Calculated properties

| Formula | Symmetry | Case | Method | Remark | Result |
|---|---|---|---|---|---|
| Ta2Mo5 | #166 | - | MGGAC | - | DOS near EF (about ±0.2 eV) 0.426 states/eV per atom |
| Fe3Pt | #194 | (0001) surface, 10.6 Å thick | DFT (r2SCAN) | - | DOS near EF (about ±0.2 eV) 0.840 states/eV per atom; maximum spin magnetic moment on a single atom 3.166 μ_B |
| CaYZn4 | #71 | (100) surface, 8.8 Å thick | DFT (PBEsol) | - | DOS near EF (about ±0.2 eV) 0.856 states/eV per atom |
| ZrPt2Se4Te2 | #8 | freestanding sheet, 2-layer | DFT-LDA | - | DOS near EF (about ±0.2 eV) 0.210 states/eV per atom |
| AgIn4 | I4/mmm | - | SCAN+rVV10 | doubtful | DOS near EF (about ±0.2 eV) 0.360 states/eV per atom |
| HfGe | #225 | (001) surface, 21.5 Å thick | DFT (r2SCAN) | - | DOS near EF (about ±0.2 eV) 0.183 states/eV per atom |
| Ta5Ga3 | I4/mcm | (101) surface, 11.3 Å film | r2SCAN+SOC | - | DOS near EF (about ±0.2 eV) 0.766 states/eV per atom |
| TiNbFe4 | #164 | (10-10) surface, 8.1 Å thick | DFT (r2SCAN) | doubtful | DOS near EF (about ±0.2 eV) 0.922 states/eV per atom; spin polarization near the Fermi level -14.99 %; maximum spin magnetic moment on a single atom 2.723 μ_B |
| BaAsF | C2/m | (010) surface, 4.5 Å film | DFT (r2SCAN) | doubtful | DOS near EF (about ±0.2 eV) 0.305 states/eV per atom |
| Y3PdAg2 | #123 | (110) surface, 7.5 Å thick | r2SCAN+SOC | - | DOS near EF (about ±0.2 eV) 0.812 states/eV per atom |
| MoCo5 | #189 | (10-10) surface, 7.5 Å thick | HSEsol | - | DOS near EF (about ±0.2 eV) 0.281 states/eV per atom; spin polarization near the Fermi level 14.43 %; maximum spin magnetic moment on a single atom 2.104 μ_B |
| Hf2NiCu3Ga2 | #156 | (11-20) surface, 6.2 Å thick | HSEsol | - | DOS near EF (about ±0.2 eV) 0.548 states/eV per atom |
| SnTaVS6 | #8 | freestanding sheet, 1 ML | DFT-LDA | - | DOS near EF (about ±0.2 eV) 0.497 states/eV per atom; spin polarization near the Fermi level 48.69 %; maximum spin magnetic moment on a single atom 1.296 μ_B |
| CaY2Au2CuIn3 | #38 | - | DFT-LDA | - | DOS near EF (about ±0.2 eV) 0.417 states/eV per atom |
| ZrMo4 | #87 | (100) surface, 14.3 Å thick | SG4 | - | DOS near EF (about ±0.2 eV) 0.811 states/eV per atom |
| MnAu6Ag2 | #12 | (100) surface, 8.6 Å thick | hybrid DFT (HSE06) | - | DOS near EF (about ±0.2 eV) 0.251 states/eV per atom; maximum spin magnetic moment on a single atom 4.578 μ_B |
| Sc2AsSe | #166 | (11-20) surface, 7.6 Å thick | DFT (r2SCAN) | - | DOS near EF (about ±0.2 eV) 0.605 states/eV per atom |
| La8Al2Ge | #12 | (100) surface, 8.8 Å thick | DFT-LDA | - | DOS near EF (about ±0.2 eV) 1.348 states/eV per atom |
| TiNb | #221 | (110) surface, 9.1 Å thick | DFT-LDA | - | DOS near EF (about ±0.2 eV) 1.645 states/eV per atom |
| Nb2Ni | #140 | (100) surface, 12.3 Å thick | hybrid DFT (HSE06) | - | DOS near EF (about ±0.2 eV) 0.796 states/eV per atom |
| RuRh4Pt4 | #139 | - | DFT (PBEsol) | - | DOS near EF (about ±0.2 eV) 1.479 states/eV per atom; VRH shear modulus G 139.8 GPa; VRH Young's modulus 362.4 GPa; elastic constant C11 493.9 GPa; elastic constant C12 170.5 GPa; elastic constant C13 220.9 GPa |
| NiCu | #141 | - | DFT (PBEsol) | - | DOS near EF (about ±0.2 eV) 1.452 states/eV per atom; mean Fermi velocity ⟨vF⟩ 1.569 10⁵ m/s |
| BaMg2Sn2 | #129 | (100) surface, 9.7 Å thick | DFT-LDA | - | DOS near EF (about ±0.2 eV) 0.323 states/eV per atom |
| MgZrSb | - | (001) film, about 7 Å thick (on the ordered crystal's own axes), with Lu for the outermost Mg | WC | - | DOS near EF (about ±0.2 eV) 0.983 states/eV per atom |
| Ni2Si | #59 | - | rev-vdW-DF2 | - | DOS near EF (about ±0.2 eV) 0.387 states/eV per atom |
| Hf4AlC2Se | #187 | - | DFT (PBEsol) | - | DOS near EF (about ±0.2 eV) 0.197 states/eV per atom; VRH shear modulus G 118.7 GPa; VRH Young's modulus 283.8 GPa; elastic constant C11 310.8 GPa; elastic constant C12 71.34 GPa; elastic constant C13 86.53 GPa |
| rock-salt InAs | Fm-3m | (110) surface, 12.0 Å film | PBEsol+D3(BJ) | - | DOS near EF (about ±0.2 eV) 0.556 states/eV per atom |
| NiTeS | #156 | freestanding sheet, 4-layer | r2SCAN+D3(BJ) | - | DOS near EF (about ±0.2 eV) 0.435 states/eV per atom |
| CaPdCuZn | #160 | (11-20) surface, 4.3 Å thick | DFT (r2SCAN) | - | DOS near EF (about ±0.2 eV) 0.385 states/eV per atom |
| TaNbNi | #69 | (110) surface, 8.4 Å thick | HSE12s | - | DOS near EF (about ±0.2 eV) 0.666 states/eV per atom |
| PtPd4Cu4 | #139 | - | DFT (PBEsol) | - | DOS near EF (about ±0.2 eV) 0.818 states/eV per atom; VRH shear modulus G 59.56 GPa; VRH Young's modulus 162.2 GPa; elastic constant C11 301.1 GPa; elastic constant C12 121.5 GPa; elastic constant C13 172.1 GPa |
| La3Cu | #44 | (100) surface, 3.6 Å thick | hybrid DFT (HSE06) | - | DOS near EF (about ±0.2 eV) 0.865 states/eV per atom |